Task: estimate the r²SCAN+D3(BJ) result for Pt2HfSe5Te [P3m1] (-1.6% biaxial strain parallel to (0001)).
Answer: lattice constant a 3.716 angstrom, cell parameter along the c axis 17.66 angstrom, crystallographic density Dx 8.582 g cm⁻³, mean NN distance 2.578 angstrom, shortest Hf–X distance (X in the first shell) 2.658 angstrom and first-shell Hf bond distance (max.) 2.663 angstrom

Task: estimate the r2SCAN result for Al2Se5 [I4/m] (-0.5% biaxial strain parallel to (001)).
Answer: ε⊥ (normal to the (001) plane) 0.149 %

Task: estimate the PBEsol result for AlGa2P2As [Cm] (+1.6% strain applied along the [100] axis).
Answer: minimum optical phonon frequency ω_min at the Γ point (imaginary modes negative) 64.19 cm-1

Q: What does PBEsol+SOC give for Ru2VTiSi4 [P4/mmm] (in the TiVNi2Si4 lattice)?
A: The density of electronic states g(E) within roughly 0.2 eV on either side of the Fermi level is 0.715 states/eV per atom, the maximum site-projected spin moment is 0.533 μB and the highest atom-resolved orbital moment mL in absolute value is 0.004 μB.

Q: What does PBEsol give for GePb4C4Sn [I-4]?
A: The isotropic shear modulus μ (Hill approximation) is 50.74 GPa, the aggregate Young's modulus Y (VRH) is 126.8 GPa, the C11 is 140.9 GPa, the C12 is 50.39 GPa, the C13 is 61.31 GPa and the C33 is 131.5 GPa.

Q: What does PET-OMat-S (machine-learned potential) give for WCo3Cu2 [P4/mmm]?
A: The average volume per atom is 12.0 Å³/atom.

Q: What does AM05 give for PdZr2Sb3 [P-4m2]?
A: The density of electronic states g(E) within roughly 0.2 eV on either side of the Fermi level is 0.542 states/eV per atom.

Task: estimate the vdW-DF3-opt1 result for Zn3Hg2MgTe6 [P3m1] (-2.4% strain applied along the [0001] axis).
Answer: average volume per atom 31.0 Å³/atom

Q: What does PET-MAD-S 1.6+D3(BJ) (machine-learned potential) give for ScAlN2 [P4/mmm] (+3.6% biaxial strain in the (001) plane, other dimensions held)?
A: The strain energy is 38.49 meV atom⁻¹ and the avg. in-plane stress (+ = tension) is 15.75 GPa.

Task: estimate the EV93 result for GeSiO4 [Cmmm] (-3% biaxial strain in the (001) plane).
Answer: calculated smallest valence-to-conduction band gap at the same k-point 3.980 eV

Task: estimate the PBEsol result for SnCo3Ge2 [P6/mmm].
Answer: enthalpy of formation -0.29 eV atom⁻¹

Task: estimate the LDA result for Rh3BaGe2 [P6/mmm] (remark: doubtful: it includes the strain energy of another functional's geometry).
Answer: enthalpy of formation -0.69 eV atom⁻¹